{"formula": "TcNbTe", "sg": "F-43m", "xc": "r2SCAN", "bulk modulus [GPa]": 174}